DFT results

PdPt3Si4 (palladium platinum silicide) [#2] by DFT-r2SCAN => volume 15.0 Å³ per atom
O1-nickel dioxide, [1-100] axis strained by +1.6%, remaining dimensions unchanged by HSE06+D3 (remark: doubtful) => electron effective mass 0.86 electron masses
Ir3Te2 (iridium telluride) [#155], constrained to the Pt3Te2 lattice by DFT (LDA) => density of states within about 0.2 eV of the Fermi level 0.863 states/eV per atom
Sc2H2FBr3 [#156] by PET-MAD-S 1.6+D3(BJ) (machine-learned potential) => bulk modulus 43 GPa